4H-CSi (space group P63mc, no. 186), Ti substituting for Si next to Cl substituting for C, 4H polytype, charge -1, spin 1, on the quasi-cubic site of C and the quasi-cubic site of Si, about Cs symmetry, nucleus: Si with 4 C at 1.82 to 1.94 Å, 2.69 Å from the atom with the most spin, mean of 2 alike | r2SCAN on HSE06 geometries | N↑ − N↓ in the atom's Voronoi cell: 0.043 electrons
monoclinic HfO2 (space group P21/c, no. 14), Ta substituting for Hf next to Lu substituting for Hf, charge -1, spin 1/2, about C1 symmetry, nucleus: Hf with 7 O at 2.01 to 2.27 Å, 3.39 Å from the atom with the most spin | r2SCAN on HSE06 geometries | N↑ − N↓ in the atom's Voronoi cell: 0.013 electrons
diamond cubic Si (space group Fd-3m), Se on Si's site next to Te on Si's site, charge +1, spin 1/2, about C3v symmetry, nucleus: Si with 4 Si at 2.35 to 2.36 Å, 3.68 Å from the atom with the most spin, mean of 6 alike | r2SCAN on HSE06 geometries (remark: probably depends on the cell's size; sensitive to the k-mesh) | N↑ − N↓ in the atom's Voronoi cell: 0.011 electrons